Simulation summary

Task: estimate the HSE result for amorphous gallium-tin-zinc oxide with a cation ratio of Ga:Sn:Zn = 1:2:4 (remark: a learned potential made the glass; not checked against measurements).
Answer: Ga weight in the highest occupied state 1 %, Sn weight in the highest occupied state 1 %, Zn weight in the highest occupied state 16 % and O weight in the highest occupied state 83 %